Computed values

At the r²SCAN level, Ag₁₂GaAl₆ (R-3) shows a hyperbolic bandwidth of 0.00 eV and an interband ε_2 averaged over 800–2500 nm of 49.

At the r²SCAN level, Ti6AuSb2 (P-62m) shows a hyperbolic bandwidth of 0.00 eV and an interband ε_2 averaged over 800–2500 nm of 38.